Computed values

hexagonal samarium nickel aluminum sulfide (Sm3NiAlS7) (P63, hexagonal) by DFT (r2SCAN) → rms displacement at 298 K (Sm, c) 0.091 Å, rms displacement at 298 K (Sm, perpendicular to c) 0.089 Å, rms displacement at 298 K (Ni, c) 0.095 Å, rms displacement at 298 K (Ni, perpendicular to c) 0.092 Å, rms displacement at 298 K (Al, c) 0.077 Å, rms displacement at 298 K (Al, perpendicular to c) 0.093 Å
monoclinic lithium platinum oxide (Li2PtO3) (C2/m, monoclinic) by DFT (r2SCAN) → electronic permittivity 5.04, ionic permittivity 12.8, refractive index 2.25, birefringence 0.424, reflectance below the gap 0.147, electronic polarisability 7.62 Å³ per formula unit
KCo2Se2 (I4/mmm) by DFT (r2SCAN) → nearest neighbours (Co–Se) 2.44 Å, nearest neighbours (K–Se) 3.40 Å
hexagonal ordered Sr0.5Ca0.5P (P-62m, hexagonal) by r²SCAN+rVV10 and r²SCAN → electron Frohlich coupling 0.850, electron polaron binding 30 meV, electron polaron mass 0.46 m_e, hole Frohlich coupling 0.871, hole polaron binding 31 meV, hole polaron mass 0.66 m_e